DFT results

DFT-r2SCAN predicts that a neutral vacancy on the palladium sublattice (V_Pd) (next to 8 Pd and 4 Pt) in Pt2Pd3 (space group No. 139) (25-atom cell) has a DOS within ~0.4 eV of EF of 1.537 states/eV per atom.
TM predicts that a MgS2(0 0 1) slab (space group No. 205) (12.1 Å film) has an ionization potential of 5.62 eV.
DFT-r2SCAN gives neutral antisite rhodium on the aluminum sublattice (Rh_Al) (8-fold site) in Rh3CoAl4 (space group No. 123) (32-atom cell) a mean radial shift ⟨Δr⟩ of the defect's first neighbours (negative if inward) of 0.049 angstrom and a largest displacement magnitude among host-lattice atoms of 0.052 angstrom.
r2SCAN+SOC predicts that In substituting for Ge in GeSi12C (space group R3m) (1 in 4) has a DOS within ~0.4 eV of EF of 0.073 states/eV per atom.
SCAN gives aluminum substituting for indium (Al_In) in Cu2InGaTe4 (space group No. 121) (1 in 4) (remark: doubtful: it includes the strain energy of another functional's geometry) an energy of substitution of -0.21 eV.
EAM (force field) gives Fe3Co2Pd (space group No. 123) (remark: doubtful: it relaxed to a cell whose proportions differ from the given one's by over 8%) an elastic constant C44 of 113.5 GPa, a ν_VRH of 0.350, a longitudinal wave velocity of the polycrystalline aggregate of 5.362 km s⁻¹, a S-wave velocity of the polycrystalline material of 2.578 km s⁻¹ and a Debye temperature from elastic constants of 377.8 K.
DFT-r2SCAN gives a neutral N interstitial in La2Ir4ZnGe3 (space group P-4m2) (30-atom cell) a largest displacement magnitude among host-lattice atoms of 0.138 angstrom.
r2SCAN+rVV10 predicts that iron substituting for tin (Fe_Sn) (next to 6 Te) in ZrSnS2Te2 (space group No. 156) (1 in 8) (remark: doubtful) has a net spin magnetization integrated over the cell of 3.064 μB.
DFT-HSE06 predicts that In2F3 (space group No. 12) has a cell length a of 15.68 angstrom, a b-axis lattice constant of 4.312 angstrom, a unit-cell edge length c of 6.000 angstrom, a crystal density of 5.084 g/cm³, an avg. NN distance rNN of 2.227 angstrom and a lattice parameter β (conventional cell) of 112.6 °.
DFT-r2SCAN gives chromium substituting for copper (Cr_Cu) in Cu2CdSnTe4 (space group No. 121) (1 in 8) (remark: doubtful: the moment doesn't fit the electron count, so bands are partly filled on this k-mesh) a net spin magnetization integrated over the cell of 4.695 μB and a maximum site-projected spin moment of 3.625 μB.
r2SCAN+D3(BJ) gives a sheet of ZrPt2Se5Te (space group Cm) (3 layers) a hole eff. mass (directional harmonic avg.) of 3.660 m₀.
DFT-PBEsol gives neutral antisite iron on the nickel sublattice (Fe_Ni) in Mn3Fe3PtNi (space group No. 99) (32-atom cell) (remark: doubtful) a DOS within ~0.4 eV of EF of 1.256 states/eV per atom, an electron spin polarization in an energy window around EF of 0.12 %, a net spin magnetization integrated over the cell of 22.05 μB and a maximum site-projected spin moment of 2.050 μB.
rev-vdW-DF2 predicts that a slab model of the (010) surface of LuYO4 (about 7 Å thick (on the ordered crystal's own axes), with La for the outermost Lu) has an ionization potential of 4.04 eV.
r2SCAN+D3(BJ) predicts that NbTi2SnS8 (space group No. 5) has a mean interlayer spacing ⟨d⟩ of 5.740 angstrom.
DFT-PBEsol gives the (110) surface of MgHf2Zr (space group P4mm) (4.4 Å film) a γ_surf of 1.55 J/m².
DFT (LDA) gives lead(II) titanate (space group No. 11) a hole eff. mass (directional harmonic avg.) of 1.165 m₀.